First-principles data

gas-phase electron-impact dissociative ionization e + CuF2 → CuF⁺ + F + 2e by r²SCAN-D4//ωB97X-D3(BJ) (remark: not checked against measurements) → thermochemical threshold energy at 0 K 14.30 eV
CHF3 on fluorinated wurtzite ZnO(10-10) with 11.9 F/nm², molecular adsorbate, areal density 0.75 nm⁻² by RPBE-D3//r²SCAN+rVV10 (remark: not checked against measurements; the surface is metastable, as it has a lower form) → adsorption energy (negative if bound) -0.16 eV
adsorbed CO on alpha-quartz SiO2(0001), 9.7 geminal SiOH/nm², molecular adsorbate, areal density 0.70 nm⁻² by RPA+rSE@PBEsol//r²SCAN+rVV10 (remark: the same calculation in CCSD(T)-corrected RPA+rSE missed its lab check) → adsorption energy (negative if bound) -0.14 eV
wurtzite AlN (space group P6_3mc, hexagonal), O–vacancy defect pair (O_{N}–V_{N}), charge-state-specific ground-state geometry by HSE06 (remark: not checked against measurements) → change in formation energy at a hydrostatic volume change of -1.5% (charge +1, Fermi level at the valence band top) -25 meV, change in formation energy at a hydrostatic volume change of +1.5% (charge +1, Fermi level at the valence band top) 15 meV, change in formation energy at -2% biaxial strain in the (001) plane (charge +1, Fermi level at the valence band top) -345 meV, change in formation energy at +2% biaxial strain in the (001) plane (charge +1, Fermi level at the valence band top) 163 meV, change in formation energy at -1% strain under uniaxial stress along [100] in the most favourable orientation (charge +1, Fermi level at the valence band top) -87 meV, change in formation energy at +1% strain under uniaxial stress along [100] in the most favourable orientation (charge +1, Fermi level at the valence band top) 23 meV
a-InGaZnO4 obtained at a quenching rate of 3 K ps⁻¹, Ga atom (bonded to 4 O; 3.76 Å from the defect) at an O vacancy (charge 0; the missing O was bonded to 1 In, 1 Ga and 2 Zn; nearest metals Ga at 1.7 Å, Zn at 1.7 Å, In at 2.6 Å, Zn at 2.8 Å and Ga at 3.7 Å) by HSE06 on r²SCAN geometries (remark: such values missed their lab check; a learned potential made the glass) → quadrupole coupling C_Q of ⁷¹Ga 29.3 MHz
decomposition of surface-bound CH3CHCO to surface-bound CH2CHCO and hydrogen adatom on Co(0001) by r²SCAN+rVV10//rev-vdW-DF2 (remark: not checked against measurements) → reaction energy (each species adsorbed separately) -0.49 eV
reaction Ta(HN(CH3)2)(N(CH3)2)4N* → Ta(N(CH3)2)4N* + HN(CH3)2* on N-terminated ε-TaN(10-11) by harmonic transition-state theory on rev-vdW-DF2 (remark: this method missed its lab check on barriers) → log10 of the forward rate constant in s⁻¹ (200 °C) 10.1, log10 of the forward rate constant in s⁻¹ (300 °C) 10.5, log10 of the forward rate constant in s⁻¹ (400 °C) 10.7, log10 of the backward rate constant in s⁻¹ (300 °C, per site at unit coverages) -15.1
amorphous SiCN:H dielectric whose H atomic fraction is 39% (represented by Si36N22C28H54), reaction Si-C + CH3OH → Si-OCH3 + H-C of one molecule with one Si-C bond, TS at a single typical site (before reaction: bond length 1.87 Å, Si under attack with 1 N and 3 C neighbors, departing C with 2 H and 2 Si at 105°, 113° and 117° to the bond) by r²SCAN+rVV10 (remark: the glass is a bond-switching model) → imaginary wavenumber with the rest of the glass held still 1118 cm-1, distance from the attacked Si to the leaving C 2.21 Å, distance from the attacked Si to the molecule's O 1.91 Å, distance from the molecule's O to the transferred H 1.19 Å, distance from the leaving C to the transferred H 1.36 Å
gaseous RhBr4⁻, triplet, anion of: rhodium tetrabromide by ωB97X-D3(BJ) (remark: a ground state's spin is unsure) → Hirshfeld charge on the Rh atom 0.29 e, Hirshfeld charge on each Br atom -0.32 e, Hirshfeld spin population on the Rh atom 1.45, Hirshfeld spin population on each Br atom 0.14
zinc-blende GaAs (space group F-43m), Ca on Ga's site by DD-RSH-CAM (remark: a lower state may be missing; this method missed its lab check) → lowest stable charge -1 e
hexagonal close-packed Tl, r2SCAN-relaxed structure by LAK + Boltzmann transport with a constant relaxation time (remark: the same calculation in r2SCAN missed its lab check on Hall coefficients for a constant mean free path) → ordinary weak-field Hall coefficient at 295 K (negative if electron-like) (field along a) -1.21 ×10⁻¹⁰ m³/C, ordinary weak-field Hall coefficient at 295 K (negative if electron-like) (field along c) -0.744 ×10⁻¹⁰ m³/C, ordinary weak-field Hall coefficient at 295 K (negative if electron-like) (averaged over directions) -1.05 ×10⁻¹⁰ m³/C
bare Cu(111) surface, reaction C3H7Cl2Si* + H2 → C3H8Cl2Si + H* at a full inhibitor layer of trichloro(propyl)silane (bound by Si(nPr)Cl3 → SiC3H7Cl2* + Cl*; 2.0 per nm²), surface cell area 1.48 nm² by r²SCAN+rVV10 (remark: this method missed its lab check on layers' densities and losses) → transition-state energy (relative to the separated reactants) 0.51 eV, largest barrier from a minimum on the path itself 0.61 eV, reaction energy (from the separated reactants to the adsorbed products) 0.06 eV, reaction energy (from the separated reactants to the separated products) 0.99 eV, desorption energy of the gaseous product 0.92 eV
TiO2:Al (rutile, 2 Al_Ti + 1 V_O in 16 f.u.), one special quasirandom structure, stress-free, Cm, axes referred to ideal rutile with a ≤ b, single-domain state at 0 K, strain held fixed by r²SCAN+rVV10 with PBEsol's Born charges and ε∞ (remark: this method missed its lab check; the cell is polar, so this may be a frozen ferroelectric's response; undoped rutile TiO2 comes out much too soft) → permittivity between fields of ±1 MV/cm (along c) 148, polarization induced by 1 MV/cm (along c, in the stiffer sense) 12.19 μC/cm², energy density stored at 1 MV/cm (along c, in the stiffer sense) 5.64 J/cm³, polarization induced by 1 MV/cm (along c, in the softer sense) 13.81 μC/cm², energy density stored at 1 MV/cm (along c, in the softer sense) 6.51 J/cm³
bare Mo(110) surface, reaction Mo(PhEt)2 → C16H19Mo* + H* (by C-H scission; Mo(PhEt)2 = bis(ethylbenzene)molybdenum) at a full inhibitor layer of bis(dimethylamino)dimethylsilane (bound by SiMe2(NMe2)2 → SiC6H17N2* + ½ H2; 2.0 per nm²), less one molecule per cell,, 1.54 nm² supercell, gas pressure 10 Pa by transition-state theory on rev-vdW-DF2//r²SCAN+rVV10 (remark: not checked against measurements; a by-product's leaving isn't counted; a spectator ligand has slipped on or left its metal; a structure isn't fully relaxed; assumes that the H is carried off; with estimated vibrations) → log10 of the net rate per site in s⁻¹, ignoring competing reactions (150 °C) 4.2, log10 of the net rate per site in s⁻¹, ignoring competing reactions (250 °C) 4.1, log10 of the net rate per site in s⁻¹, ignoring competing reactions (350 °C) 4.1
decomposition of chemisorbed or physisorbed CH4 to surface-bound CH3 and H on Hf/N-terminated HfN(100) by optB88-vdW//rev-vdW-DF2 (remark: not checked against measurements; the program warned about an electronic state) → reaction energy (each species adsorbed separately) -0.34 eV
wurtzite GaN doped with Zn on 12.5% of cation sites and charge-compensated by vacancies on 4.17% of the N sites, σ = 0, Ga42Zn6N46 SQS (one configuration), homogeneous P reversal, wurtzite → h-BN-like → inverted wurtzite by r²SCAN+rVV10 → spontaneous polarization (half the charge switched along c) 125.2 μC/cm², mean travel of the anions relative to the cations 1.270 Å, effective charge of an anion over its travel -2.95 e